r²SCAN run on CsBC3BrF9 [P213] finished: r2SCAN gap without the coupling = 6.69 eV